Calculated properties

| crystal | symmetry | system | experimental value | theory | result |
|---|---|---|---|---|---|
| TaVN2 | P-6, #174 | - | - | DFT (PBE) | DOS near EF (about ±0.4 eV) 0.231 states/eV per atom |
| BaZrSb6 | C2/m, #12 | biaxially strained by +1.2% in the (001) plane | - | PET-MAD-S 1.6 (machine-learned potential) | ΔE vs. the undeformed cell 1.530 meV per atom; mean in-plane stress σ∥ (positive = tensile) 0.635 GPa |
| ordered RuCl1.5Br1.5 | Amm2, #38 | +3% [100] uniaxial strain | - | DFT-LDA | DOS near EF (about ±0.2 eV) 0.793 states/eV per atom |
| In6P5As | P3m1, #156 | - | - | PBE+D3 | formation energy per atom -0.3 eV/atom |
| BaFe2HfO6 | P4/mmm | - | - | DFT (PBEsol) | formation energy per atom -2.0 eV/atom |
| Pb2SnTiO6 | P4/mmm | - | - | SevenNet-l3i5 (machine-learned potential) | average volume per atom 13 Å3/atom |
| Cd5ZnSSe5 | Pm, #6 | - | - | DFT (PBEsol) | calculated energy band gap 0.5 eV |
| anatase-type ZrO2 | I41/amd | - | ZrO2 (phase not stated): Poisson's ratio 0.31 (engineering ceramic), longitudinal speed of sound 7020 m/s (ceramic, sample density 5.70 g/cm3), transverse speed of sound 3660 m/s, or 3.66 km/s (ceramic, sample density 5.70 g/cm3) | DFT (PBEsol) | elastic tensor component C33 221.0 GPa; elastic tensor component C44 17.32 GPa; Poisson's ratio (Voigt–Reuss–Hill average) 0.404; aggregate compressional wave velocity VP 6.950 km/s; transverse elastic wave velocity in the polycrystal 2.796 km/s; Debye temperature from elastic constants 390.3 K |